According to r²SCAN+rVV10//rev-vdW-DF2, adsorbed OOH on Ir(111) (cyclopentadienyl precoverage 1.9 nm⁻²) (slab cell with a surface area of 1.61 nm²) (remark: the same calculation in rev-vdW-DF2 missed its lab check on clean surfaces; an adsorbed state may be short-lived; the layer has a lower arrangement that the search missed) has a formation energy with H$_{2}$O(g) and H$_{2}$(g) as reference states of 3.04 eV.
According to RPBE//rev-vdW-DF2, CH$_{3}$N(CH)CH on the Al/Ru-terminated (110) surface of RuAl (remark: the same calculation in rev-vdW-DF2 missed its lab check) has a reaction energy to form it from the gases CH$_{4}$, NH$_{3}$ and H$_{2}$ of 4.33 eV.
At the r²SCAN+rVV10//rev-vdW-DF2 level, Al(N(CH$_{3}$)$_{2}$)(CH$_{3}$) adsorbed on the aluminum-terminated (110) face of D0₂₃-type ZrAl$_{3}$ (remark: the same calculation in rev-vdW-DF2 missed its lab check) shows a formation energy taking Al(s), CH$_{4}$(g), NH$_{3}$(g) and H$_{2}$(g) as the reference states of 0.70 eV.
At the rev-vdW-DF2 level, CH$_{2}$CH$_{2}$I(ads) on Ru(0001) at a preadsorbed TMM coverage of 2.9 nm⁻² (1.02 nm² cell, tmm: trimethylenemethane) (remark: this method missed its lab check on clean surfaces; an adsorbed state may be short-lived) shows a reaction energy to form it from the gases CH$_{4}$, HI and H$_{2}$ of 1.88 eV.
At the optB88-vdW//rev-vdW-DF2 level, SiH2I adsorbed on Si-terminated MnP-type RhSi(011) (axes b < a < c) precovered with 8.2 I per nm² (1.58 nm² cell) (remark: the same calculation in rev-vdW-DF2 missed its lab check on clean surfaces; the layer rearranges into a higher form than its reference, and a lower one may exist; an adsorbed state may be short-lived) shows a reaction energy to form it from the gases SiH$_{4}$, HI and H$_{2}$ of -0.06 eV and an adsorption energy relative to that on the clean surface (positive = destabilized) of 2.17 eV.
At the r²SCAN+rVV10//rev-vdW-DF2 level, adsorbed OH on Rh(111) (cyclopentadienyl precoverage 1.9 nm⁻²) (slab cell with a surface area of 1.57 nm²) (remark: the same calculation in rev-vdW-DF2 missed its lab check on clean surfaces; the slab's lower magnetic state isn't used) shows a formation energy with H$_{2}$O(g) and H$_{2}$(g) as reference states of -0.14 eV.
According to r²SCAN+rVV10//rev-vdW-DF2, TiI adsorbed on Al-terminated γ-TiAl(110) precovered with 17.5 Al per nm² (slab cell with a surface area of 1.37 nm²) (remark: the same calculation in rev-vdW-DF2 missed its lab check on clean surfaces; the slab's lower magnetic state isn't used) has a reaction energy of formation from solid titanium, gaseous HI and gaseous H$_{2}$ of -1.81 eV.
At the DFT (r2SCAN) level, O at an interstitial site near the interface between (1$\bar{1}$00)-oriented 4H-SiC and its SiO$_{2}$ overlayer (0.1 Å into the amorphous SiO2 from interface 2, bonded to 1 C + 2 Si at charge +2, bonded to 2 Si at charge -2, Fermi level at the VBM of 4H-SiC, against O2 molecules) (remark: one site in one model; not checked against measurements) shows an E^f (q = +2) of -1.89 eV, an E^f (q = +1) of -2.04 eV and an E^f (q = 0) of -1.35 eV.
According to rev-vdW-DF2, SiH2CH3 adsorbed on Ni-terminated δ-Ni2Si(100) (axes b < a < c) precovered with 2.9 PF3 per nm² (1.05 nm² cell) (remark: this method missed its lab check on clean surfaces; the layer rearranges into a higher form than its reference, and a lower one may exist) has a reaction energy to form it from the gases CH$_{4}$, SiH$_{4}$ and H$_{2}$ of -1.52 eV and an adsorption energy relative to that on the clean surface (positive = destabilized) of 0.22 eV.
According to RPBE//rev-vdW-DF2, atomic H adsorbed on Si-terminated CoSi2(111) precovered with 0.7 iPr-dad per nm² (1.49 nm² cell, iPr-dad: 1,4-diisopropyl-1,4-diazabutadiene) (remark: the same calculation in rev-vdW-DF2 missed its lab check on clean surfaces) has an E$_{form}$ (ref. H$_{2}$(g)) of -0.23 eV.
According to hybrid DFT (HSE06), missing O atom near the interface of a SiO$_{2}$ film on GaN(1$\bar{1}$00) (SiO$_{2}$ (amorphous), 1.5 Å in from interface 1, site with silicon coordination 2, μ$_{e}$ at the GaN valence band top, energy referred to O$_{2}$ molecules) (remark: one site in one model; not checked against measurements) has an E^f (q = 0) of 5.08 eV.
At the hybrid DFT (HSE06) level, interstitial oxygen in amorphous gallium zinc oxide (Ga:Zn = 1:2) (at a site where it rests at charge 0 as a peroxide ion, with O bonded to Ga at 1.97 Å, Zn at 2.29 Å, and O bonded to Zn at 2.05 Å, Ga at 2.11 Å, Zn at 2.21 Å, Fermi level at the conduction band minimum, against ½O2) (remark: a learned potential made the glass; not checked against measurements, and a related check on crystals missed; a single hole may be bound too weakly; one site in one model) shows a defect formation energy E^f[X^q] for q = -1 of 0.01 eV.
At the DFT (r2SCAN) level, the F_O defect in amorphous InGaZnO$_{4}$ (O site, originally CN = 3 with r(O–In) = 2.05, 2.06, 2.12 Å, E$_{C}$ − E$_{F}$ = 0, w.r.t. ½F$_{2}$ and ½O$_{2}$) (remark: a learned potential made the glass; not checked against measurements; one site in one model; in a larger cell the conduction band may take its electrons; includes a lasting rearrangement of the glass) shows a defect formation energy E^f[X^q] for q = -1 of 1.34 eV.
At the RPBE//rev-vdW-DF2 level, CH3O adsorbed on Mo(110) precovered with 7.1 CO per nm² (1.12 nm² cell) (remark: the same calculation in rev-vdW-DF2 missed its lab check on clean surfaces) shows a reaction energy to form it from the gases CH$_{4}$, H$_{2}$O and H$_{2}$ of 0.53 eV and an adsorption energy relative to that on the clean surface (positive = destabilized) of 0.23 eV.
According to optB88-vdW//rev-vdW-DF2, SiH$_{2}$Cl on O-precovered (12.3 O/nm²) Ru/Si-terminated CsCl-type RuSi(110) (slab cell with a surface area of 0.97 nm²) (remark: the same calculation in rev-vdW-DF2 missed its lab check on clean surfaces; the surface itself rearranges; the layer rearranges into a lower form than its reference; the search may have missed a lower arrangement of the layer; may include a further rebuilding of the surface) has a reaction energy to form it from the gases SiH$_{4}$, HCl and H$_{2}$ of -1.02 eV and an adsorption energy relative to that on the clean surface (positive = destabilized) of 1.11 eV.
According to DFT (r2SCAN), vacant O site near the boundary between non-crystalline La$_{2}$O$_{3}$ and non-crystalline HfO$_{2}$ (5.8 Å from interface 2 on the amorphous La$_{2}$O$_{3}$ side, bonded to 4 La atoms, E$_{F}$ at the valence-band top of amorphous La$_{2}$O$_{3}$, relative to molecular O$_{2}$) (remark: one site in one model; a lower electronic state wasn't relaxed; includes a wider rearrangement of the stack; not converged with the cell's size; not checked against measurements) has an E^f (q = 0) of 6.39 eV.